{"compound": "ZnSe–ZnTe alloy (33% ZnTe) doped with As to 10^17 cm⁻³ and grown at 800 °C at anion share 0.5", "method": "HSE (33% exact exchange) defect energies in mass action", "base-10 logarithm of the hole concentration per cm³": 14.37}
{"compound": "4H-SiC crystal grown at 2200 °C (anion share 1) with Al incorporated at 10^18.75 cm⁻³", "method": "Our DFT code (r2SCAN)", "base-10 logarithm of the hole concentration per cm³": 18.03, "log10 of the compensating charge density in cm⁻³": 13.83, "dopant supersaturation [eV]": -1.60}
{"compound": "BAs, doped with 10^18.5 cm⁻³ Be, grown at 900 °C with anion share 1", "method": "Our DFT code (r2SCAN)", "base-10 logarithm of the hole concentration per cm³": 18.40, "dopant supersaturation [eV]": -0.464}
{"compound": "BP, doped with 10^19.2 cm⁻³ Be, grown at 1100 °C with anion share 0.8", "method": "VASP (PBEsol with hybrid band edges)", "base-10 logarithm of the hole concentration per cm³": 19.10, "acceptor transition level relative to the VBM [eV]": 0.0792, "log10 of the solubility limit in cm⁻³": 18.54, "dopant supersaturation [eV]": 0.366}
{"compound": "CuI, doped with 10^15 cm⁻³ Li and 10^19.5 cm⁻³ Ag, grown at 280 °C with anion share 1", "method": "VASP (PBEsol with hybrid band edges)", "base-10 logarithm of the hole concentration per cm³": 19.28, "log10 of the compensating charge density in cm⁻³": 17.2, "log10 of the solubility limit in cm⁻³": 21.33, "dopant supersaturation [eV]": -0.201}
{"compound": "crystal of WSe2 with tantalum doping of 10^17.1 per cm³, thermally annealed at 425 °C following 600 °C growth at anion share 0.3 under hydrogen at 10^−3.5 bar", "method": "VASP (PBEsol)", "base-10 logarithm of the hole concentration per cm³": 17.02, "dopant supersaturation [eV]": -1.18}
{"compound": "SnS, doped with 10^19.5 cm⁻³ Na, grown at 350 °C with anion share 1", "method": "VASP (PBEsol with hybrid band edges)", "base-10 logarithm of the hole concentration per cm³": 19.50, "acceptor transition level relative to the VBM [eV]": 0.00140, "log10 of the compensating charge density in cm⁻³": 12.58, "dopant supersaturation [eV]": -0.107}
{"compound": "CuGaO2, doped with 10^20.7 cm⁻³ Mg, grown at 1100 °C with anion share 0.65 and copper share 1", "method": "Our DFT code (r2SCAN)", "base-10 logarithm of the hole concentration per cm³": 20.28, "dopant supersaturation [eV]": -0.583}
{"compound": "Na-doped ZnTe (10^17.9 cm⁻³) grown at 700 °C with an anion share of 0.1", "method": "VASP (PBEsol)", "base-10 logarithm of the hole concentration per cm³": 17.66, "log10 of the compensating charge density in cm⁻³": 16.96, "log10 of the solubility limit in cm⁻³": 17.97, "dopant supersaturation [eV]": -0.0128}
{"compound": "Ge grown at 900 °C and doped with Ga to 10^20.15 cm⁻³", "method": "VASP (PBEsol)", "base-10 logarithm of the hole concentration per cm³": 20.15, "log10 of the solubility limit in cm⁻³": 20.96}
{"compound": "Nb-doped MoSe2 (10^20.7 cm⁻³) grown at 1100 °C with an anion share of 0.72", "method": "HSE06 defect energies in mass action", "base-10 logarithm of the hole concentration per cm³": 20.70, "log10 of the solubility limit in cm⁻³": 20.94, "dopant supersaturation [eV]": -0.164}
{"compound": "Be-doped GaAs (10^19.5 cm⁻³) grown at 550 °C with an anion share of 0.3", "method": "Our DFT code (r2SCAN)", "base-10 logarithm of the hole concentration per cm³": 19.50, "dopant supersaturation [eV]": -0.128}
{"compound": "Zn-doped GaAs (10^19.15 cm⁻³) grown at 850 °C with an anion share of 0.8", "method": "VASP (PBEsol with hybrid band edges)", "base-10 logarithm of the hole concentration per cm³": 19.14, "acceptor transition level relative to the VBM [eV]": 0.0223, "dopant supersaturation [eV]": -0.491}
{"compound": "WS2, doped with 10^20.7 cm⁻³ Nb, grown at 1100 °C with anion share 0.7 and 10^−2.5 bar of hydrogen", "method": "Our DFT code (r2SCAN)", "remark": "hydrogen from H2 or its compound with the anion, whichever gives it the lower chemical potential", "base-10 logarithm of the hole concentration per cm³": 20.70, "log10 of the compensating charge density in cm⁻³": 12.14, "dopant supersaturation [eV]": -0.0880}
{"compound": "4H-SiC:Al,Ge ([Al] = 10^20.1 cm⁻³, [Ge] = 10^19.8 cm⁻³, growth temperature 2100 °C, anion share 1)", "method": "HSE06 defect energies in mass action", "base-10 logarithm of the hole concentration per cm³": 19.06, "log10 of the compensating charge density in cm⁻³": 17.04, "dopant supersaturation [eV]": -0.0855}
{"compound": "MoTe2–MoSe2 alloy (15% MoSe2) doped with Nb to 10^19.4 cm⁻³ and grown at 675 °C at anion share 0.1", "method": "VASP (PBEsol)", "base-10 logarithm of the hole concentration per cm³": 19.19, "dopant supersaturation [eV]": -0.606}